Calculations on triclinic C4H5N3O2 (P1) (at 2 GPa) with rVV10 (remark: doubtful) yield an average electron effective mass of 2.93 m_e.